First-principles data

ZnAl2S4 (space group Fd-3m) by rev-vdW-DF2 → enthalpy of formation -1.1 eV atom⁻¹
GaGeSe (space group R-3m, #166) by vdW-DF3-opt2 → enthalpy of formation -0.4 eV atom⁻¹
WAl (space group Pm-3m, #221) by r2SCAN meta-GGA → enthalpy of formation 0.4 eV atom⁻¹
Y3SiTe2 (space group Immm, #71) by r²SCAN+rVV10 → enthalpy of formation -1.4 eV atom⁻¹
SnP3 (space group R-3m, #166) by r²SCAN+rVV10 → enthalpy of formation 0.0 eV atom⁻¹
VNiGe (space group Pnma, #62) by r2SCAN meta-GGA → enthalpy of formation -0.4 eV atom⁻¹
GdGaCl (space group P-3m1) by r²SCAN+rVV10 → enthalpy of formation -1.6 eV atom⁻¹
Sc2(TeO3)3 (space group P2_1/c, #14) by r2SCAN meta-GGA → enthalpy of formation -2.1 eV atom⁻¹
Cd4In2O7 (space group P6_3/mmc, #194) by r2SCAN meta-GGA → enthalpy of formation -1.4 eV atom⁻¹
beta-SeO2 (space group Pmc2_1, #26) by r²SCAN+rVV10 → enthalpy of formation -0.8 eV atom⁻¹ [experiment: SeO2 (tetragonal, P42/mbc): formation enthalpy -225.4 kJ/mol, or -0.7787 eV/atom (298.15 K)]
Y3Pd2In3 (space group P-62m, #189) by r2SCAN meta-GGA → enthalpy of formation -0.8 eV atom⁻¹
SnGe4Te4Se (space group R3m) by HSE06+D3 → enthalpy of formation -0.2 eV atom⁻¹
MgCr4Se8 (space group F-43m, #216) by r2SCAN meta-GGA → enthalpy of formation -0.8 eV atom⁻¹
Mn2Pt5Ge (space group Pbam, #55) by r²SCAN+rVV10 → enthalpy of formation -0.6 eV atom⁻¹
SrPtIn (space group Pnma) by r2SCAN meta-GGA → enthalpy of formation -0.9 eV atom⁻¹
BaAs (space group P-62m, #189) by r2SCAN meta-GGA → enthalpy of formation -1.3 eV atom⁻¹
dolomite-type BaTi(BO3)2 (space group R-3) by r²SCANh → enthalpy of formation -3.1 eV atom⁻¹
ZrSeS (space group P3m1) by rev-vdW-DF2 → enthalpy of formation -1.5 eV atom⁻¹
Mg5Ag3 (space group I4/mcm) by r2SCAN meta-GGA → enthalpy of formation -0.2 eV atom⁻¹
Sc3SnB (space group Pm-3m, #221) by DFT (PBEsol) → enthalpy of formation -0.6 eV atom⁻¹
Ti3Zn2O (space group P4_132, #213) by r2SCAN meta-GGA → enthalpy of formation -1.2 eV atom⁻¹
1T-RhTe2 (space group P-3m1) by r²SCAN+D4 → enthalpy of formation -0.4 eV atom⁻¹
ScMg3Pt4 (space group Pmma, #51) by r2SCAN meta-GGA → enthalpy of formation -1.0 eV atom⁻¹
Y2O2(O2) (space group P-3m1, #164) by HSE06 hybrid DFT → enthalpy of formation -3.0 eV atom⁻¹